Calculated properties

r2SCAN+rVV10 run on Ba2Ca(O2)3 (space group Immm, No. 71) finished: density = 5.13 g/cm³, energy above competing phases = 66 meV/atom, cohesive energy = 4.76 eV/atom
r2SCAN meta-GGA run on BaNi2Al9 (space group P6/mmm, No. 191) finished: density = 3.86 g/cm³, energy above competing phases = -10 meV/atom, cohesive energy = 4.04 eV/atom, states at Fermi level = 0.32 per eV per atom; vs measured: density 3.8 g/cm³ (single crystal, measured density)
r2SCAN meta-GGA run on Li2TiF6 (space group P-31m, No. 162) finished: density = 3.23 g/cm³, energy above competing phases = -51 meV/atom, cohesive energy = 4.96 eV/atom
r2SCAN+rVV10 run on calcite-type GaBO3 finished: density = 5.02 g/cm³, energy above competing phases = -39 meV/atom, cohesive energy = 5.98 eV/atom
r2SCAN meta-GGA run on BaSm2PdO5 (space group P4/mbm, No. 127) finished: density = 7.92 g/cm³, energy above competing phases = -33 meV/atom
r2SCAN meta-GGA run on BaCN2 (space group I4/mcm) finished: density = 4.51 g/cm³, energy above competing phases = -438 meV/atom, cohesive energy = 5.75 eV/atom; vs measured: BaCN2 (orthorhombic, Pn21a or Pnma): density 3.11 g/cm³ (single crystal, X-ray density, X-ray diffraction)
r2SCAN meta-GGA run on NiZrS2 (space group P2/m, No. 10) finished: density = 5.22 g/cm³, cohesive energy = 5.41 eV/atom, states at Fermi level = 0.098 per eV per atom
r2SCAN meta-GGA run on La2Pt2InSnGe2 (space group Immm, No. 71) finished: density = 9.47 g/cm³, energy above competing phases = 16 meV/atom, cohesive energy = 5.03 eV/atom, states at Fermi level = 0.38 per eV per atom
r2SCAN meta-GGA run on corundum-type Mg4Nb2O9 finished: density = 4.39 g/cm³, energy above competing phases = -16 meV/atom, cohesive energy = 6.02 eV/atom
r2SCAN meta-GGA run on YRhP (space group P2_13, No. 198) finished: density = 6.50 g/cm³, cohesive energy = 5.71 eV/atom, states at Fermi level = 0.20 per eV per atom
r2SCAN+rVV10 run on La3Ac2Ni6Si6 (space group I4/mmm, No. 139) finished: density = 7.05 g/cm³, energy above competing phases = 43 meV/atom, cohesive energy = 5.33 eV/atom, states at Fermi level = 0.71 per eV per atom
r2SCAN meta-GGA run on Ti2SnH3 (space group I4/mmm, No. 139) finished: density = 5.58 g/cm³, cohesive energy = 3.72 eV/atom, states at Fermi level = 0.401 per eV per atom
r2SCAN meta-GGA run on MoNiP (space group P-62m, No. 189) finished: density = 8.47 g/cm³, energy above competing phases = -43 meV/atom, cohesive energy = 5.14 eV/atom, states at Fermi level = 0.79 per eV per atom; vs measured: density 8.26 g/cm³ (ordered Fe2P (C22) type, measured density)
DFT (PBE) run on ZrTe (space group P4/nmm) finished: density = 7.02 g/cm³, cohesive energy = 5.18 eV/atom, states at Fermi level = 0.47 per eV per atom
r2SCAN+rVV10 run on IrB2 (space group R-3m, No. 166) finished: density = 12.74 g/cm³, cohesive energy = 6.77 eV/atom, states at Fermi level = 0.50 per eV per atom
r2SCAN meta-GGA run on TaPtGe (space group Pnma, No. 62) finished: density = 15.55 g/cm³, energy above competing phases = 85 meV/atom, cohesive energy = 6.28 eV/atom, states at Fermi level = 0.45 per eV per atom